Computed values

Calculations on an isolated neutral N–Hf atom pair (lowest electronic state found, head-on collision, by centre-of-mass energy) with scalar-relativistic ωB97M-V (remark: not checked against measurements; lacks spin-orbit coupling, which matters here) yield a r<sub>min</sub>(E = 1 eV) of 1.334 Å, a r<sub>min</sub>(E = 3 eV) of 1.294 Å, a r<sub>min</sub>(E = 10 eV) of 1.196 Å, a r<sub>min</sub>(E = 30 eV) of 1.048 Å and a r<sub>min</sub>(E = 100 eV) of 0.848 Å. Calculations on an isolated pair of neutral P and Ge atoms (lowest electronic state found, head-on collision, by centre-of-mass energy) with scalar-relativistic Hartree-Fock (remark: not checked against measurements) yield a r<sub>min</sub>(E = 1000 eV) of 0.4924 Å and a r<sub>min</sub>(E = 3000 eV) of 0.3255 Å. With scalar-relativistic r2SCAN, we obtain for an isolated neutral Se–Br atom pair (lowest electronic state found, head-on collision, by centre-of-mass energy) (remark: not checked against measurements) a r<sub>min</sub>(E = 1000 eV) of 0.613 Å and a r<sub>min</sub>(E = 3000 eV) of 0.4271 Å. Calculations on an isolated pair of neutral Xe and Os atoms (lowest electronic state found, head-on collision, by centre-of-mass energy) with scalar-relativistic CCSD(T) (remark: not checked against measurements; lacks spin-orbit coupling, which matters here; less sure, as one determinant describes the pair poorly) yield a r<sub>min</sub>(E = 3 eV) of 2.148 Å. With scalar-relativistic MP2, we obtain for an isolated pair of neutral Y and Sb atoms (lowest electronic state found, head-on collision, by centre-of-mass energy) (remark: not checked against measurements; less sure, as one determinant describes the pair poorly) a r<sub>min</sub>(E = 30 eV) of 1.545 Å. With scalar-relativistic MP2, we obtain for an isolated neutral I–Ir atom pair (lowest electronic state found, head-on collision, by centre-of-mass energy) (remark: not checked against measurements; lacks spin-orbit coupling, which matters here) a r<sub>min</sub>(E = 1 eV) of 1.945 Å, a r<sub>min</sub>(E = 3 eV) of 1.871 Å, a r<sub>min</sub>(E = 10 eV) of 1.719 Å, a r<sub>min</sub>(E = 30 eV) of 1.524 Å and a r<sub>min</sub>(E = 100 eV) of 1.270 Å. With scalar-relativistic PBE0, we obtain for an isolated neutral Fe–Mo atom pair (lowest electronic state found, head-on collision, by centre-of-mass energy) (remark: not checked against measurements) a r<sub>min</sub>(E = 1000 eV) of 0.596 Å and a r<sub>min</sub>(E = 3000 eV) of 0.4158 Å. With scalar-relativistic MP2, we obtain for an isolated neutral Sn–Cs atom pair (lowest electronic state found, head-on collision, by centre-of-mass energy) (remark: not checked against measurements) a r<sub>min</sub>(E = 1 eV) of 2.519 Å, a r<sub>min</sub>(E = 3 eV) of 2.289 Å, a r<sub>min</sub>(E = 10 eV) of 1.960 Å, a r<sub>min</sub>(E = 30 eV) of 1.643 Å, a r<sub>min</sub>(E = 100 eV) of 1.296 Å and a r<sub>min</sub>(E = 300 eV) of 1.016 Å. With scalar-relativistic ωB97M-V, we obtain for an isolated pair of neutral K and V atoms (lowest electronic state found, head-on collision, by centre-of-mass energy) (remark: not checked against measurements) a r<sub>min</sub>(E = 1000 eV) of 0.4809 Å and a r<sub>min</sub>(E = 3000 eV) of 0.3196 Å. With scalar-relativistic PBE0, we obtain for an isolated neutral Rh–Cs atom pair (lowest electronic state found, head-on collision, by centre-of-mass energy) (remark: not checked against measurements) a r<sub>min</sub>(E = 1000 eV) of 0.721 Å and a r<sub>min</sub>(E = 3000 eV) of 0.521 Å. With scalar-relativistic Hartree-Fock, we obtain for an isolated neutral Cd–Pt atom pair (lowest electronic state found, head-on collision, by centre-of-mass energy) (remark: not checked against measurements; lacks spin-orbit coupling, which matters here) a r<sub>min</sub>(E = 1 eV) of 2.218 Å, a r<sub>min</sub>(E = 3 eV) of 2.053 Å, a r<sub>min</sub>(E = 10 eV) of 1.801 Å, a r<sub>min</sub>(E = 30 eV) of 1.549 Å and a r<sub>min</sub>(E = 100 eV) of 1.257 Å. Calculations on an isolated neutral Ge–Ba atom pair (lowest electronic state found, head-on collision, by centre-of-mass energy) with scalar-relativistic LDA (remark: not checked against measurements) yield a r<sub>min</sub>(E = 1 eV) of 2.045 Å, a r<sub>min</sub>(E = 3 eV) of 1.928 Å, a r<sub>min</sub>(E = 10 eV) of 1.719 Å, a r<sub>min</sub>(E = 30 eV) of 1.473 Å, a r<sub>min</sub>(E = 100 eV) of 1.171 Å and a r<sub>min</sub>(E = 300 eV) of 0.908 Å. Calculations on an isolated neutral Rb–Sr atom pair (lowest electronic state found, head-on collision, by centre-of-mass energy) with scalar-relativistic ωB97M-V (remark: not checked against measurements) yield a r<sub>min</sub>(E = 1 eV) of 3.091 Å, a r<sub>min</sub>(E = 3 eV) of 2.475 Å, a r<sub>min</sub>(E = 10 eV) of 1.954 Å, a r<sub>min</sub>(E = 30 eV) of 1.573 Å, a r<sub>min</sub>(E = 100 eV) of 1.204 Å and a r<sub>min</sub>(E = 300 eV) of 0.900 Å. Calculations on an isolated neutral Ba–Pb atom pair (lowest electronic state found, head-on collision, by centre-of-mass energy) with scalar-relativistic MP2 (remark: not checked against measurements) yield a r<sub>min</sub>(E = 300 eV) of 1.063 Å and a r<sub>min</sub>(E = 3000 eV) of 0.583 Å. Calculations on an isolated neutral Mo–W atom pair (lowest electronic state found, head-on collision, by centre-of-mass energy) with scalar-relativistic PBE0 (remark: not checked against measurements) yield a r<sub>min</sub>(E = 300 eV) of 0.936 Å, a r<sub>min</sub>(E = 1000 eV) of 0.710 Å and a r<sub>min</sub>(E = 3000 eV) of 0.523 Å. With scalar-relativistic MP2, we obtain for an isolated neutral Sb–Tl atom pair (lowest electronic state found, head-on collision, by centre-of-mass energy) (remark: not checked against measurements) a r<sub>min</sub>(E = 300 eV) of 1.039 Å.